Hf3CuGa3 (C2/m, no. 12), (100) facet by DFT (r2SCAN) → electron work function 3.79 eV
Ag2S (Cmcm, no. 63) by r²SCAN+rVV10 → mass per unit volume 7.09 g/cm³, E_hull (compound itself excluded from the hull) -46 meV atom⁻¹, crystal binding energy relative to isolated atoms 3.25 eV/atom [measured: Ag2S (P21/c): cohesive energy = 3.03 eV per atom (heats of formation); Ag2S (argentite/acanthite): density = 7.3 g/cm³]
TlBrF (Pm) by HSE06+D3 → formation enthalpy -1.26 eV/atom
MgRh2Ir (Imm2, no. 44) by DFT (r2SCAN) → bulk modulus 224 GPa
Sc5O7 (C2/m, no. 12), (001) facet by r²SCAN+rVV10 → E_surf 1.53 J m⁻²
AgCd2AlO4 (Pmn21, no. 31), (120) facet by DFT (r2SCAN) → E_surf 0.82 J m⁻²
SmScSi (I4/mmm) by DFT (r2SCAN) → bulk modulus 75 GPa
Al2SbP (R3m, no. 160) by DD-r²SCANH with spin-orbit coupling → computed energy band gap 1.10 eV
CsNa2AuS2 (Pnnm, no. 58) by G0W0 from r²SCAN (with r²SCAN's spin-orbit coupling added) → computed lowest direct G₀W₀ quasiparticle gap including SOC 3.89 eV, computed G0W0+SOC direct–fundamental gap difference 0.06 eV
realgar (As4S4) (P21/c, no. 14), H interstitial (H_i) by the study of a defect in DD-RSH-CAM (with r²SCAN+rVV10's lattice and size correction) → EA − E_VBM of the defect (DD-RSH-CAM) 1.61 eV, distance of the deepest charge transition level from the closer band edge, calculated with DD-RSH-CAM 1.42 eV, Hi donor transition level below the CBM, calculated with DD-RSH-CAM 1.42 eV, E_f(H_i⁺) at the VBM (DD-RSH-CAM, relative to H2 gas) 0.04 eV
Y3MnB7 (Cmcm, no. 63) by DFT (r2SCAN) → total magnetic moment per atom 0.00 μ_B/atom
Ga2Te3 (Imm2, no. 44) by DFT (r2SCAN) → bulk modulus 26 GPa
alpha-Ta5Si3, dilute solid solution of ytterbium by DFT (r2SCAN) → ytterbium heat of solution 0.53 eV, ytterbium solution energy E_sol at saturation 1.62 eV, lattice volume change per dissolved ytterbium atom 6.8 Å3
HfSnO3 (Amm2, no. 38), (011) facet by r²SCAN+rVV10 (remark: may be polar) → E_surf 2.12 J m⁻²
NaGaTe2 (I-42d, no. 122) by hybrid DFT (HSE06) → computed energy band gap 2.31 eV
Ba4CaPdSi8B4O28 (Fmm2) by DFT (r2SCAN) → mass per unit volume 3.83 g/cm³, E_hull (compound itself excluded from the hull) 12 meV atom⁻¹, crystal binding energy relative to isolated atoms 6.37 eV/atom
Sr7Nb6O20N (P-1, no. 2), no spin by DFT (r2SCAN) → formation enthalpy -3.10 eV/atom
β-Ga2O3 (C2/m) by G0W0 with the Bethe-Salpeter equation (from r²SCAN) → lowest zero-momentum exciton energy EX (G0W0/BSE) 4.68 eV, computed Eb of the optical-gap exciton 0.24 eV
In2AlN3 (Cmc21, no. 36) by the study of doping limits (r²SCAN+rVV10, against HSE06's band edges) → n-type dopability limit below the conduction-band minimum (CBM) -1.80 eV, p-type Fermi level limit above Ev 0.24 eV, lesser of the p-type doping limit above EV and the n-type doping limit below EC -1.80 eV
NbAl3 (Pm-3m) by DFT (r2SCAN) → total magnetic moment per atom 0.00 μ_B/atom
Ag3SnSe4 (I-42m, no. 121), face: (0 0 1) by a learned potential, on slabs that it relaxed and DFT didn't → weighted surface energy ⟨γ⟩ from the Wulff construction (slabs optimised with an ML potential, not with DFT) 0.32 J m⁻², surface area share of the dominant form in the equilibrium morphology (slabs relaxed by ML potential, not DFT) 50 %, Wulff shape flatness (MLIP-relaxed slabs, no DFT relaxation) 1, elongation of the equilibrium crystal shape from slabs relaxed with a machine-learned potential rather than DFT 1, Wulff shape sphericity (MLIP-relaxed slabs, no DFT relaxation) 0.95, A({001})/A_total in the Wulff construction (slabs relaxed by MLIP only, not DFT) 1.6 %
Zr4Re2N (Fd-3m, no. 227), (210) facet by DFT (r2SCAN) → E_surf 2.41 J m⁻²
Ta2Nb3Mo2 (R-3m, no. 166), (20-25) facet by DFT (r2SCAN) → E_surf 2.85 J m⁻²
Pb2MgO3 (Pnma, no. 62), (001) facet by DFT (r2SCAN) → E_surf 0.31 J m⁻²
Th2CN (R-3m) by DFT (r2SCAN) → average volume per atom 18.4 Å3/atom
Ag2HgSiSeS3 (Pc) by r²SCAN+rVV10 → average volume per atom 22.7 Å3/atom
double perovskite Ca2MgWO6 by DFT (r2SCAN) → self-trapping energy for holes 0.85 eV, STH level depth 2.23 eV
In7AlSe20 (Cm, no. 8), (010) facet by r²SCAN+rVV10 → E_surf 0.55 J m⁻²
MgCoNi (Cmcm, no. 63) by DFT (r2SCAN) → total magnetic moment per atom 0.70 μ_B/atom
Na2Ti3O7 (P21/m, no. 11) by DFT-PBEsol → computed energy band gap 3.16 eV [measured: optical gap = 3.7 eV (pristine, undoped, UV-vis diffuse reflectance)]
KTl2BSe3 (P21/m, no. 11) by hybrid DFT (HSE06) → computed energy band gap 1.54 eV
V6CoSi (Pm-3, no. 200), no spin by DFT (r2SCAN) → average volume per atom 12.5 Å3/atom